| Compound | System | Method | Remark | Result |
|---|---|---|---|---|
| ZrO2:Ce (Pca2₁, Ce on 6.25% of cation sites) | (111) film, +1% biaxial strain, one Zr30Ce2O64 SQS | LDA | not checked against measurements | calculated VBM–CBM gap (counting any defect levels) 2.1 eV |
| perovskite (SrTiO3)_8 containing 1 substitutional Hf at Ti positions | stress-free, space group R3 | HSE06 on r2SCAN+rVV10 geometries | not checked against measurements | calculated VBM–CBM gap 3.7 eV |
| Ga-doped wurtzite Al0.75Sc0.25N with Ga on 16.7% of cation sites | (0001) film, -2% biaxial strain, Al28Sc12Ga8N48 SQS cell, homogeneous polarization switching via the h-BN-like structure | HSE06 on r2SCAN+rVV10 geometries | - | calculated VBM–CBM gap (at the transition state) 3.2 eV |
| HfO2:Ce (Pca2₁, Ce on 12.5% of cation sites) | cell and ions relaxed to zero stress, single Hf28Ce4O64 SQS cell | HSE06 on r2SCAN+rVV10 geometries | not checked against measurements | calculated VBM–CBM gap (counting any defect levels) 3.9 eV |
| Sc,Ta co-doped antipolar orthorhombic Pbca Hf0.5Zr0.5O2 with 3.12% Sc and 3.12% Ta on the cation sites | cell and ions relaxed to zero stress, single Hf15Zr15ScTaO64 SQS cell | PBEsol | not checked against measurements | calculated VBM–CBM gap (counting any defect levels) 3.7 eV |
| wurtzite-type GaN with calcium substituted on 8.33% and tantalum on 4.17% of the cation sites | no applied stress, one quasirandom Ga42Ca4Ta2N48 supercell, lowest-energy route found for polarity inversion of 48 f.u., path unconstrained | HSE06 on r2SCAN+rVV10 geometries | - | calculated VBM–CBM gap (at the transition state) 2.7 eV |
| non-polar orthorhombic (Pbcn) HfO2 with Mo on 6.25% of the cation sites and compensating vacancies on 3.12% of the cation sites | stress-free, one quasi-random Hf29Mo2O64 cell | HSE06 on r2SCAN+rVV10 geometries | not checked against measurements | calculated VBM–CBM gap (counting any defect levels) 3.6 eV |
| zincblende AlN containing substitutional Zn (2.08 at.%, cation basis) and O (2.08 at.%, anion basis) | cell and ions relaxed to zero stress, single Al47ZnN47O SQS cell | HSE06 on r2SCAN+rVV10 geometries | this method missed its lab check | calculated VBM–CBM gap (counting any defect levels) 4.2 eV |
| wurtzite Ga0.75Sc0.25N with Lu on 4.17% of the cation sites | stress-free, one quasi-random Ga34Sc12Lu2N48 cell, uniform polarization reversal through the layered hexagonal structure | HSE06 on r2SCAN+rVV10 geometries | - | calculated VBM–CBM gap (at the transition state) 2.7 eV |
| t-phase Hf0.5Zr0.5O2 (space group P42/nmc) with 3.12 cation% Ti | cell and ions relaxed to zero stress, single Zr16Hf15TiO64 SQS cell | PBEsol | not checked against measurements | calculated VBM–CBM gap (counting any defect levels) 3.5 eV |
| zinc blende GaN with Zn on 12.5% of the cation sites and Mo on 4.17% of the cation sites | stress-free, one quasi-random Ga40Zn6Mo2N48 cell | LDA | the same calculation in HSE06 missed its lab check | calculated VBM–CBM gap (counting any defect levels) 0.4 eV |
| t-HfO2:La (P42/nmc) with 12.5% La on the cation sublattice and 3.12% charge-compensating V_O on the O sublattice | εxx = εyy = -2% referred to the polar phase's (001) plane, this phase's own lowest-energy orientation, one SQS realization, Hf28La4O62 | HSE06 on r2SCAN+rVV10 geometries | not checked against measurements; the tetragonal cell is distorted, and is tetragonal only on average | calculated VBM–CBM gap (counting any defect levels) 5.6 eV |
| t-ZrO2:Lu (P42/nmc) with 12.5% Lu on the cation sublattice and 3.12% charge-compensating V_O on the O sublattice | cell and ions relaxed to zero stress, single Zr28Lu4O62 SQS cell | HSE06 | not checked against measurements | calculated VBM–CBM gap (counting any defect levels) 5.6 eV |
| Ca-doped monoclinic HfO2 (P21/c) with Ca on 3.12% of cation sites and charge-compensating vacancies on 1.56% of O sites | εxx = εyy = +3% referred to the polar phase's (001) plane, this phase's own lowest-energy orientation, one SQS realization, Hf31CaO63 | HSE06 on r2SCAN+rVV10 geometries | not checked against measurements | calculated VBM–CBM gap (counting any defect levels) 5.5 eV |
| rock salt AlN with Ca on 4.17% of the cation sites and Si on 4.17% of the cation sites | stress-free, one quasi-random Al44Ca2Si2N48 cell | HSE06 on r2SCAN+rVV10 geometries | this method missed its lab check | calculated VBM–CBM gap (counting any defect levels) 5.1 eV |
| rock-salt AlN doped with 16.7 at.% B (cation basis) | cell and ions relaxed to zero stress, single Al40B8N48 SQS cell | HSE06 on r2SCAN+rVV10 geometries | this method missed its lab check | calculated VBM–CBM gap (counting any defect levels) 4.6 eV |